1. TiGeF$_{6}$ (space group R3, No. 146): DFT-r2SCAN magnetization M 0.00 μB per atom
2. Cs$_{2}$NdDySe$_{2}$S$_{2}$ (space group Pm, No. 6): DFT-HSE06 (remark: 4f levels left out) calculated direct gap E$_{g}$^dir 2.67 eV, calculated energy gap including spin-orbit interaction 2.55 eV
3. Bi$_{2}$MgO$_{4}$ (space group P4/ncc, No. 130), NM calculation: DFT-HSE06 calculated direct gap E$_{g}$^dir 3.67 eV, ρ$_{calc}$ 7.59 g cm⁻³
4. Cu$_{2}$Ti$_{3}$O$_{7}$ (space group P-1, No. 2): r²SCANh calculated VBM–CBM gap 2.04 eV
5. TlInCl$_{2}$ (space group P2$_{1}$3, No. 198): r²SCAN+rVV10 atomic volume 28.9 Å³/atom
6. Ba$_{2}$SrIrO$_{6}$ (space group C2/m, No. 12): HSE06, on the structure from r²SCAN, of the electrons alone, at long wavelengths Δn 0.026, refractive index (RI) 2.174
7. MgHfN2 (space group I41/amd): DFT-r2SCAN ρ$_{calc}$ 8.59 g cm⁻³, energy relative to the most stable decomposition products -158 meV per atom, E$_{coh}$ 6.09 eV/atom
8. AsP3S6 (space group Pc), (010) surface, against: water: HSE06, as a correction to r²SCAN+rVV10 ionization energy (HSE06) 6.29 eV, depth of the HSE06 conduction band minimum below the vacuum level 3.37 eV
9. CoSc$_{2}$O$_{4}$ (space group P4$_{1}$22, No. 91): r²SCAN+U K$_{0}$ 171 GPa
10. Zr$_{2}$VMnGe$_{2}$ (space group P-4m2, No. 115): DFT-r2SCAN ΔE$_{f}$ -0.72 eV/atom
11. Sc$_{5}$Ta$_{2}$N$_{8}$ (space group Immm, No. 71): DFT-r2SCAN atomic volume 11.7 Å³/atom
12. Ta$_{19}$Nb$_{4}$Pb$_{2}$ (space group P4/mmm, No. 123): r²SCAN, for its lowest face surface energy 0.36 J/m2, workfunction ϕ 4.16 eV